| formula | space group | system | method | remark | result | lab value |
|---|---|---|---|---|---|---|
| trigonal Ni5Al4Ru | P3m1 | cell parameters taken from RuCo4Ni5 | HISS | - | density of states within about 0.2 eV of the Fermi level 0.292 states/eV per atom; spin polarisation near the Fermi level -8.95 %; largest spin moment on one atom 1.178 μB | - |
| orthorhombic Ru3TaTi2 | Cmmm | - | DFT-LDA | - | density of states within about 0.2 eV of the Fermi level 0.700 states/eV per atom | - |
| hexagonal InB2 | P6/mmm | - | MGGAC | - | density of states within about 0.2 eV of the Fermi level 0.252 states/eV per atom; mean Fermi velocity 13.36 10⁵ m/s | - |
| orthorhombic PbBaNCl | Pmm2 | at a pressure of 4.5 GPa | HSE06 hybrid DFT | - | density of states within about 0.2 eV of the Fermi level 0.173 states/eV per atom; mean Fermi velocity 3.860 10⁵ m/s | - |
| PtTaF6 | C2/m | -1.2% biaxial strain in the (100) plane | rev-vdW-DF2 | - | density of states within about 0.2 eV of the Fermi level 0.499 states/eV per atom; energy relative to the unstrained cell 0.628 meV/atom; mean in-plane stress, positive in tension -0.428 GPa | - |
| tetragonal Sc2Rb2Sb2S | I4/mmm | - | OFR2 | - | density of states within about 0.2 eV of the Fermi level 0.219 states/eV per atom | - |
| trigonal Al5Pt4Ni | P3m1 | cell parameters taken from NiAg4Al5 | r2SCAN meta-GGA | - | density of states within about 0.2 eV of the Fermi level 0.418 states/eV per atom | - |
| MnAlSbS | R3m | - | GGA-PBEsol | not the ground state | density of states within about 0.2 eV of the Fermi level 0.195 states/eV per atom; mean Fermi velocity 1.800 10⁵ m/s; spin polarisation near the Fermi level -67.31 %; largest spin moment on one atom 4.123 μB | - |
| HfTiP | P-62m | +1% uniaxial strain along [11-20], other dimensions held | r2SCAN meta-GGA | - | density of states within about 0.2 eV of the Fermi level 0.870 states/eV per atom; energy relative to the unstrained cell 1.367 meV/atom; uniaxial stress, positive in tension 2.864 GPa | - |
| tetragonal Ga6AuCa | P4/mmm | at a pressure of 20 GPa | rVV10 | - | density of states within about 0.2 eV of the Fermi level 0.167 states/eV per atom | - |
| tetragonal PdIr4Nb5 | P4/mmm | - | optPBE-vdW | - | density of states within about 0.2 eV of the Fermi level 0.851 states/eV per atom | - |
| tetragonal Bi2Pb4O | I4/mmm | - | r2SCAN meta-GGA | - | density of states within about 0.2 eV of the Fermi level 0.189 states/eV per atom | - |
| tetragonal Co3Ta | I4/mmm | - | WC | - | density of states within about 0.2 eV of the Fermi level 1.230 states/eV per atom | - |
| tetragonal FeYB | P4/nmm | +3% biaxial strain in (001), no Poisson relaxation | DFT-LDA | - | density of states within about 0.2 eV of the Fermi level 1.023 states/eV per atom; largest spin moment on one atom 0.000 μB; energy relative to the unstrained cell 13.90 meV/atom; mean in-plane stress, positive in tension 5.305 GPa | - |
| hexagonal Pd5Co | P-6m2 | +1.6% biaxial strain in (0001), no Poisson relaxation | MVS | - | density of states within about 0.2 eV of the Fermi level 1.153 states/eV per atom; spin polarisation near the Fermi level -73.39 %; largest spin moment on one atom 2.270 μB | - |
| tetragonal Ti8Ge | I4/mmm | uniaxial strain ε = +2% along [110] | WC | - | density of states within about 0.2 eV of the Fermi level 1.277 states/eV per atom | - |
| hexagonal Ni5Pt | P-62m | - | LDA (VWN) | - | density of states within about 0.2 eV of the Fermi level 1.854 states/eV per atom; spin polarisation near the Fermi level -78.31 %; largest spin moment on one atom 0.688 μB | - |
| monoclinic Nb2PdSe6 | C2/m | (100) plane strained biaxially by +1.5% | OFR2 | - | density of states within about 0.2 eV of the Fermi level 0.563 states/eV per atom | - |
| trigonal SnTi2S3Se3 | P3m1 | [1-100] axis strained by -1.5%, remaining dimensions unchanged | HSE06 hybrid DFT | - | density of states within about 0.2 eV of the Fermi level 0.066 states/eV per atom | - |
| Sc3ZrNi2 | P4/mmm | on the lattice of Sc3ZrPd2 | r2SCAN meta-GGA | - | density of states within about 0.2 eV of the Fermi level 1.027 states/eV per atom | - |
| tetragonal PtPd3CoMn5 | P4mm | - | GGA-PBEsol | - | density of states within about 0.2 eV of the Fermi level 0.511 states/eV per atom; spin polarisation near the Fermi level 12.10 %; largest spin moment on one atom 3.932 μB | - |
| 1T-Nb2CS2 | P-3m1 | - | rev-vdW-DF2 | - | density of states within about 0.2 eV of the Fermi level 0.288 states/eV per atom | - |
| orthorhombic AlPd3Ag5 | Imm2 | +2.4% biaxial strain in (010), no Poisson relaxation | OFR2 | - | density of states within about 0.2 eV of the Fermi level 0.301 states/eV per atom | - |
| tetragonal Zn6AgHf | P4/mmm | - | GGA-PBEsol | - | density of states within about 0.2 eV of the Fermi level 0.298 states/eV per atom | - |
| orthorhombic Ga4Mn3 | Immm | - | r2SCAN meta-GGA | - | density of states within about 0.2 eV of the Fermi level 0.439 states/eV per atom; spin polarisation near the Fermi level -23.27 %; largest spin moment on one atom 3.775 μB | - |
| ZnNi3S4 | P-43m | - | GGA-PBEsol | - | density of states within about 0.2 eV of the Fermi level 0.857 states/eV per atom; shear modulus (Hill average) 24.34 GPa; Young's modulus (Hill average) 63.23 GPa; elastic constant C11 90.24 GPa; elastic constant C12 33.45 GPa; elastic constant C44 21.96 GPa | - |
| wurtzite MnTe | - | (10-10) plane strained biaxially by +2% | WC | not the ground state | density of states within about 0.2 eV of the Fermi level 0.579 states/eV per atom; mean Fermi velocity 1.264 10⁵ m/s; spin polarisation near the Fermi level -75.50 %; largest spin moment on one atom 4.315 μB | unstrained MnTe (NiAs type, P63/mmc): ordered moment 5 μB (for Mn) |
| ZrNbSi2Sb2 | P4mm | - | WC | - | density of states within about 0.2 eV of the Fermi level 0.279 states/eV per atom | - |
| orthorhombic Al2CoSr | Cmcm | - | GGA-PBEsol | - | density of states within about 0.2 eV of the Fermi level 0.658 states/eV per atom; shear modulus (Hill average) 38.38 GPa; Young's modulus (Hill average) 94.54 GPa; Poisson's ratio (Hill average) 0.232; longitudinal speed of sound in a polycrystal 5.153 km/s; transverse speed of sound in a polycrystal 3.046 km/s | - |
| orthorhombic MnB2 | Pmmn | - | PBEsol+SOC | - | density of states within about 0.2 eV of the Fermi level 0.518 states/eV per atom; largest spin moment on one atom 0.365 μB; largest orbital moment on one atom, in size 0.004 μB | MnB2 (P6/mmm): ordered moment 2.6 μB (for Mn, 77 K) |
| orthorhombic Cu3Ni2Co2 | Imm2 | [001] axis strained by -1.5%, remaining dimensions unchanged | HSE06 hybrid DFT | doubtful: the run may have ended in a false, metastable or unconverged electronic or spin state | density of states within about 0.2 eV of the Fermi level 0.337 states/eV per atom; spin polarisation near the Fermi level -32.83 %; largest spin moment on one atom 2.240 μB | - |
| rhombohedral CuPtBa2 | R3m | - | r2SCAN meta-GGA | - | density of states within about 0.2 eV of the Fermi level 0.833 states/eV per atom; mean Fermi velocity 3.431 10⁵ m/s; shear modulus (Hill average) 6.78 GPa; Young's modulus (Hill average) 18.21 GPa; elastic constant C11 52.18 GPa; elastic constant C12 23.23 GPa | - |